DFT results

Formula; Symmetry; Method; Computed band gap [eV]
MgCdZnSe3; P63mc, #186; SCAN0; 3.02